Formula	Symmetry	Theory	Remark	Formation energy [eV/atom]
Ga6PAs4Sb	P3m1	rSCAN	-	-0.39
Sc3Ru2Pt	Cmmm	rev-vdW-DF2	doubtful: it includes the strain energy of another functional's geometry	-0.84
La2AgCu	No. 38	MACE-MPA-0 (machine-learned potential)	-	-0.20
KZrO3	No. 12	vdW-DF-cx	-	-2.76
RuPdCuGa	Pmmm	DFT-HSE06	doubtful: it includes the strain energy of another functional's geometry	-0.29
Ti2CSb	No. 166	DFT-r2SCAN	-	-0.76
RhCo2Sn	No. 123	RPA@PBEsol	doubtful: it includes the strain energy of another functional's geometry	-0.10
BeCdSe2	Pna21	DFT (LDA)	doubtful: it includes the strain energy of another functional's geometry	-0.64
VSb4	No. 15	DFT (LDA)	doubtful: it includes the strain energy of another functional's geometry	0.08
LaYPtPd	No. 38	optPBE-vdW	-	-1.09
CaCo2Si2	No. 139	RPA@r2SCAN	-	-0.49
In4Al4PAs7	R3m	DFT-HSE06	-	-0.47
Sn3Si2	No. 160	PBEsol+D3	doubtful: it includes the strain energy of another functional's geometry	0.13
WTaTe4	No. 160	rVV10	-	-0.10
CsNaAg2Te2	No. 164	MS-PBEl	-	-0.63
WRuCo2	No. 119	revTPSS	doubtful: it includes the strain energy of another functional's geometry	0.05